First-principles data

VMo7F48 [Immm] was studied in HSE06+D3, where its energy of formation equals -2.40 eV/atom. Within DFT (r2SCAN), SrZr2N3 [#62] is found to have an energy of formation of -1.52 eV/atom. Hf2In4Ga [#127] was studied in DFT (r2SCAN), where its energy of formation equals -0.29 eV/atom. SrAlSiN3 [Cc] was studied in DFT (r2SCAN), where its energy of formation equals -1.47 eV/atom. KAg3Te2 [C2/m] was studied in r²SCAN+rVV10, where its energy of formation equals -0.44 eV/atom. CaY2Ge4O12 [#125] was studied in hybrid DFT (HSE06), where its energy of formation equals -2.45 eV/atom. Within DFT (r2SCAN), Hf2TiN3 [#194] is found to have an energy of formation of -1.79 eV/atom. Within r²SCAN+rVV10, Mg2In6Sn [#2] is found to have an energy of formation of -0.05 eV/atom. Within DFT (r2SCAN), LaRhSi3 [#107] is found to have an energy of formation of -0.86 eV/atom. lead-tin yellow type I (Pb2SnO4) [#135] was studied in r²SCAN+rVV10, where its energy of formation equals -1.58 eV/atom. Sr3B2S6 [#15] was studied in r²SCANh, where its energy of formation equals -1.64 eV/atom. β-CdP2 [P43212] was studied in HSEsol, where its energy of formation equals -0.18 eV/atom. MgZr3N [#221] was studied in revTPSS, where its energy of formation equals -0.78 eV/atom. CaAl2Si2 [#139] was studied in DFT (r2SCAN), where its energy of formation equals -0.24 eV/atom. D019 WIr3 [P63/mmc] was studied in r²SCAN+rVV10, where its energy of formation equals -0.37 eV/atom. Within r²SCAN+rVV10, Y4BS3 [#65] is found to have an energy of formation of -1.91 eV/atom. Within r²SCAN+rVV10, Sc5Ge2Te2 [#64] is found to have an energy of formation of -1.12 eV/atom. Within DFT (r2SCAN), YAgTeS [#4] is found to have an energy of formation of -1.31 eV/atom. CaBe8Cd7Ge16P32 [#82] was studied in r²SCANh, where its energy of formation equals -0.23 eV/atom. Within DFT (r2SCAN), Gd4Si3S12 [P21/c] is found to have an energy of formation of -1.62 eV/atom. CoIr2Te6 [#12] was studied in DFT (r2SCAN), where its energy of formation equals -0.27 eV/atom. Within DFT (r2SCAN), Ba4In2Te2S5 [#127] is found to have an energy of formation of -1.78 eV/atom. Within DFT (r2SCAN), ScSeF [#63] is found to have an energy of formation of -2.94 eV/atom. Li3NdP2 [#164] was studied in hybrid DFT (HSE06), where its energy of formation equals -1.12 eV/atom.